First-principles data

cubic Zr₃WN₄ [Pm3̄m, no. 221] was studied in r2SCAN meta-GGA, where its maximum local magnetic moment equals 0.27 μB, its saturation magnetic polarisation Js equals 0.06 T, its absolute value of the spin polarization at EF equals 8 % and its energy gain of the FM state over the most stable alternative spin configuration equals 8 meV per magnetic atom.
Mn5Co [Cmmm] was studied in r2SCAN meta-GGA, where its net magnetization equals 0.0 Bohr magnetons per atom.